HSE06 run on barium telluride in Pm-3m finished: computed electronic band gap = 1.48 eV
LDA run on Li2NaTaS4 in P-42m, (001) biaxial strain, ε = +3% finished: computed electronic band gap = 3.06 eV